DFT results

With r2SCAN, we obtain for an O atom (bonded to 2 In and 1 Ga; 3.57 Å from the defect) at interstitial H (charge +1; as a hydroxyl; nearest metals In at 2.5 Å, In at 2.6 Å, In at 2.7 Å, Zn at 2.9 Å and Ga at 3.2 Å) in amorphous InGaZnO4 of low density (4.75 g/cm³) (remark: not checked against measurements; a learned potential made the glass; without the cell's charged background, about 0.2 eV higher per unit of positive charge; with the core hole its sign may differ) an initial-state contribution to the O 1s binding energy shift from the average over O atoms in the defect-free film of 0.45 eV and a ΔE_B(O 1s, initial state) with respect to the same site in the defect-free cell of 0.28 eV.